Ag7 Al8 K1 Mg16 Te32 [I-42m] by HSEsol -> calculated E_gap with SO coupling 2.38 eV, crystal density 4.46 g/cc, decomposition energy (negative if stable) 20 meV atom⁻¹
Ga16Mo7O42(SO6) [Fmmm] by r2SCANh -> calculated E_gap with SO coupling 1.74 eV, crystal density 5.94 g/cc, decomposition energy (negative if stable) 127 meV atom⁻¹